Simulation summary

r2SCAN run on Sn in Si(001) (strain −2.3%, Δμ_Sb = −0.02 eV) finished: surface energy = 0.340 J/m², clearing potential = -1.01 eV, distance to a phase boundary = 0.99 eV, segregation energy = -0.344 eV